Crystal  Case  Functional  Remark  Result
GaP  O_P, charge 0, spin 1/2, about C3v symmetry, nucleus: P with 4 Ga at 2.35 to 2.39 Å, 4.42 Å from the atom with the most spin, mean of 6 alike  PBEsol on HSE06 geometries  the isotropic part lacks core polarization; in a test radical the isotropic part was over 25% off the all-electron value  isotropic component of the phosphorus-31 hyperfine tensor 4.74 MHz; b(³¹P) (A∥ = a + 2b) 2.58 MHz
Cl atom loss from gaseous NiCl2(OH2) to form NiCl(OH2)  -  r²SCAN-D4//ωB97X-D3(BJ)  not checked against measurements  bond cleavage energy at 0 K 3.67 eV